Simulation summary

| Crystal | Symmetry | System | Theory | Remark | Result |
|---|---|---|---|---|---|
| zinc-blende gallium(III) arsenide | - | silicon incorporated on the gallium sublattice next to a gallium-site vacancy, energetically preferred configuration in each charge state | DFT (r2SCAN) | the spin is unsure | lowest principal value of the force dipole tensor at defect charge q = 0 (positive when it dilates the crystal) -10.1 eV; second-largest principal component of the elastic dipole tensor for charge state 0 (positive if the defect expands the lattice) -9.8 eV; largest principal value of the elastic dipole tensor in charge state 0 (positive for lattice expansion) -3.1 eV |
| 4H-SiC | P63mc | F on C's site next to Sc on Si's site, in its lowest form at each charge | DD-r2SCAN | not checked against measurements | lowest eigenvalue of the elastic dipole tensor in charge state +2, with the Fermi level at the VBM (positive for lattice expansion) 7.2 eV; median eigenvalue of P_ij for q = +2 and E_F = E_v (positive = lattice expansion) 19.7 eV; maximum principal elastic dipole, charge +2, E_F − E_VBM = 0 (positive for expansion) 20.9 eV |
| sinoite (disilicon dinitride oxide) | - | bismuth incorporated on the silicon sublattice, energetically preferred configuration in each charge state | DFT (r2SCAN) | a doubtful state; not checked against measurements | lowest eigenvalue of the elastic dipole tensor in charge state -1, with the Fermi level at the VBM (positive for lattice expansion) 4.8 eV; median eigenvalue of P_ij for q = -1 and E_F = E_v (positive = lattice expansion) 16.9 eV; maximum principal elastic dipole, charge -1, E_F − E_VBM = 0 (positive for expansion) 30.9 eV |
| monoclinic HfO2 | P21/c | Ca on Hf's site next to interstitial Cu, in its lowest form at each charge | hybrid DFT (HSE06) | not checked against measurements | lowest eigenvalue of the elastic dipole tensor in charge state +1, with the Fermi level at the VBM (positive for lattice expansion) 9.6 eV; median eigenvalue of P_ij for q = +1 and E_F = E_v (positive = lattice expansion) 14.6 eV; maximum principal elastic dipole, charge +1, E_F − E_VBM = 0 (positive for expansion) 20.9 eV |
| α-aluminum oxide | - | vanadium incorporated on the aluminum sublattice, energetically preferred configuration in each charge state | DFT (r2SCAN) | the supercell may bias an open shell's anisotropy; not checked against measurements | lowest principal value of the force dipole tensor at defect charge q = 0 (positive when it dilates the crystal) 6.3 eV; second-largest principal component of the elastic dipole tensor for charge state 0 (positive if the defect expands the lattice) 7.4 eV; largest principal value of the elastic dipole tensor in charge state 0 (positive for lattice expansion) 7.4 eV |
| baddeleyite (zirconium dioxide) | - | aluminum incorporated on the zirconium sublattice next to tantalum incorporated on the zirconium sublattice, energetically preferred configuration in each charge state | DFT (r2SCAN) | the supercell may bias an open shell's anisotropy; not checked against measurements | lowest eigenvalue of the elastic dipole tensor in charge state -1, with the Fermi level at the VBM (positive for lattice expansion) -23.0 eV; median eigenvalue of P_ij for q = -1 and E_F = E_v (positive = lattice expansion) -5.2 eV; maximum principal elastic dipole, charge -1, E_F − E_VBM = 0 (positive for expansion) -4.1 eV |
| BN | F-43m | C on N's site next to Si on B's site, in its lowest form at each charge | DD-r2SCAN | not checked against measurements | lowest principal value of the force dipole tensor at defect charge q = 0 (positive when it dilates the crystal) 21.4 eV; second-largest principal component of the elastic dipole tensor for charge state 0 (positive if the defect expands the lattice) 21.4 eV; largest principal value of the elastic dipole tensor in charge state 0 (positive for lattice expansion) 22.0 eV |
| HfZrO4 | Pc | La on Hf's site next to Y on Zr's site, an ordered alloy, in its lowest form at each charge | DFT (r2SCAN) | the pair may not be bound; not checked against measurements | lowest eigenvalue of the elastic dipole tensor in charge state -2, with the Fermi level at the VBM (positive for lattice expansion) 22.5 eV; median eigenvalue of P_ij for q = -2 and E_F = E_v (positive = lattice expansion) 29.0 eV; maximum principal elastic dipole, charge -2, E_F − E_VBM = 0 (positive for expansion) 38.9 eV |
| MgO | Fm-3m | B on Mg's site next to Ga on Mg's site, in its lowest form at each charge | DD-r2SCAN | not checked against measurements | lowest principal value of the force dipole tensor at defect charge q = 0 (positive when it dilates the crystal) 3.7 eV; second-largest principal component of the elastic dipole tensor for charge state 0 (positive if the defect expands the lattice) 18.3 eV; largest principal value of the elastic dipole tensor in charge state 0 (positive for lattice expansion) 24.0 eV |
| α-quartz silicon dioxide | - | germanium incorporated on the silicon sublattice next to magnesium incorporated on the silicon sublattice, energetically preferred configuration in each charge state | hybrid DFT (HSE06) | not checked against measurements | lowest eigenvalue of the elastic dipole tensor in charge state -2, with the Fermi level at the VBM (positive for lattice expansion) 0.4 eV; median eigenvalue of P_ij for q = -2 and E_F = E_v (positive = lattice expansion) 2.3 eV; maximum principal elastic dipole, charge -2, E_F − E_VBM = 0 (positive for expansion) 7.4 eV |
| zinc-blende indium(III) phosphide | #216 | beryllium incorporated on the indium sublattice next to an indium-site vacancy, in the lowest-lying minimum on its diffusion path | hybrid DFT (HSE06) | the pair may not be bound; the same calculation in r2SCAN missed its lab check | lowest eigenvalue of the elastic dipole tensor in charge state -4, with the Fermi level at the VBM (positive for lattice expansion) -17.7 eV; median eigenvalue of P_ij for q = -4 and E_F = E_v (positive = lattice expansion) -16.9 eV; maximum principal elastic dipole, charge -4, E_F − E_VBM = 0 (positive for expansion) -15.4 eV |
| diamond cubic silicon | #227 | substitutional sulfur next to substitutional tin, energetically preferred configuration in each charge state | DFT (r2SCAN) | - | lowest eigenvalue of the elastic dipole tensor in charge state +1, with the Fermi level at the VBM (positive for lattice expansion) 5.0 eV; median eigenvalue of P_ij for q = +1 and E_F = E_v (positive = lattice expansion) 7.7 eV; maximum principal elastic dipole, charge +1, E_F − E_VBM = 0 (positive for expansion) 7.7 eV |